Computed values

Cu4FeGe2S7 (C2), (100) surface, ending in CuS over CuS and GeS, from the bulk band edges | r2SCAN | ionization potential: 5.47 eV
(331) cubic BaF$_{2}$ surface, F-terminated, with Ba beneath, from the bulk band edges | r2SCAN | ionization potential: 7.36 eV
cotunnite-type SrH2 (Pnma), (001) surface, ending in H over Sr, from the bulk band edges | HSE06 | ionization potential: 4.94 eV
(20$\bar{1}$) monoclinic C$_{10}$H$_{14}$N$_{2}$O$_{8}$P$_{2}$Zn$_{2}$ surface (P2$_{1}$/c, monoclinic), terminated by H (out of C$_{2}$H), with O (out of CH$_{2}$O$_{2}$), H (out of HNO), P (out of CP), HO (out of ZnCH$_{3}$O), ZnCH$_{2}$ (out of ZnCH$_{3}$O), C (out of CP), NO (out of HNO), CH$_{2}$O (out of CH$_{2}$O$_{2}$), C$_{2}$H, 2 C (out of C$_{2}$H) and CH$_{2}$O$_{2}$ beneath, from the bulk band edges | HSE06 | ionization potential: 7.69 eV
(110) orthorhombic NbMg$_{2}$LaN$_{4}$ surface (Pmn2$_{1}$, orthorhombic), La-terminated, with N beneath, from the bulk band edges | HSE06 | ionization potential: 3.71 eV
(111) cubic TiRu$_{2}$Si surface (Fm$\bar{3}$m, cubic), terminated by half a layer of Ti, with Ru beneath, from the bulk band edges | HSE06 | ionization potential: 3.02 eV
(100) orthorhombic ZnBaF$_{4}$ surface (Cmc2$_{1}$, orthorhombic), ZnBaF4-terminated, with ZnBaF4 beneath, from the bulk band edges | HSE06 | ionization potential: 7.80 eV
Cu6Fe2SnS8 (P-4m2), (100) surface, ending in CuSnS2 over Cu2S2, from the bulk band edges | r2SCAN | ionization potential: 5.40 eV
Pr3AsS5Cl2 (Cc), (010) surface, ending in half a plane of S over 2 Cl, As, 3 Pr, half a plane of S and 3 S, from the bulk band edges | r2SCAN (remark: 4f levels left out) | ionization potential: 5.88 eV
(001) triclinic Ge$_{5}$Si$_{11}$ surface (P1, triclinic), terminated by half a layer of Ge, with Si, Ge and Ge beneath, from the bulk band edges | HSE06 | ionization potential: 5.09 eV
(001) monoclinic SnRhS surface (P2$_{1}$/c, monoclinic), Sn-terminated, with RhS beneath, from the bulk band edges | r2SCAN | ionization potential: 4.72 eV
BeO (P63/m), (0001) surface, ending in BeO over BeO, from the bulk band edges | HSE06 | ionization potential: 8.52 eV
(10$\bar{1}$0) rhombohedral WBi$_{6}$O$_{12}$ surface (R$\bar{3}$, rhombohedral), Bi-terminated, with BiO (out of BiO$_{2}$), half a layer of O, O (out of BiO$_{2}$) and BiO$_{2}$ beneath, from the bulk band edges | HSE06 | ionization potential: 5.18 eV
wurtzite InP (P63mc), (11-20) surface, ending in InP over InP, from the bulk band edges | r2SCAN+rVV10 | ionization potential: 5.30 eV [experiment: InP (F-43m): ionisation energy 5.7 eV (photoemission threshold)]
(001) orthorhombic Sn$_{2}$Ca$_{3}$Sr surface (Pmc2$_{1}$, orthorhombic), Sr-terminated, with Ca beneath, from the bulk band edges | r2SCAN | ionization potential: 2.16 eV
(100) Dy₃InS₆ surface (Pnnm, orthorhombic), outermost layer S, subsurface half a plane of Dy, DyS and 2 S, from the bulk band edges | HSE06 (remark: 4f levels left out) | ionization potential: 6.19 eV
(0001) hexagonal NbNaS$_{2}$ surface (P6$_{3}$/mmc, hexagonal), terminated by half a layer of Na, with S beneath, from the bulk band edges | HSE06 (remark: The ionisation energy lies outside the usual range, so it may be wrong) | ionization potential: 1.72 eV
(101) tetragonal Mo$_{2}$CaSrO$_{8}$ surface (I$\bar{4}$m2, tetragonal), O-terminated, with Mo, O and 2 O beneath, from the bulk band edges | r2SCAN | ionization potential: 9.53 eV
Ba2BiSbO6 (R-3), (10-11) surface, ending in half a plane of Bi over O, from the bulk band edges | HSE06 | ionization potential: 3.78 eV
(20$\bar{1}$) monoclinic N$_{3}$H$_{12}$Ga$_{2}$P$_{3}$O$_{12}$ surface (C2/c, monoclinic), O-terminated, with O, O and 3 H beneath, from the bulk band edges | r2SCAN | ionization potential: 7.72 eV
(001) triclinic NaP$_{15}$ surface (P$\bar{1}$, triclinic), P-terminated, with 2 P, 2 P, P and P beneath, from the bulk band edges | r2SCAN+rVV10 | ionization potential: 5.63 eV
(11$\bar{1}$) monoclinic Au$_{2}$PtMgO$_{4}$ surface (P2/m, monoclinic), terminated by 2 O, with MgPtAu$_{2}$ beneath, from the bulk band edges | HSE06 | ionization potential: 5.45 eV
(103) stannite SnMnCu$_{2}$Se$_{4}$ surface, Se-terminated, with Mn beneath, from the bulk band edges | HSE06 | ionization potential: 6.01 eV
(110) cubic Sc$_{2}$ZnS$_{4}$ surface (Fd$\bar{3}$m, cubic), terminated by half a layer of ScS$_{2}$, with ZnScS$_{2}$ beneath, from the bulk band edges | r2SCAN | ionization potential: 6.30 eV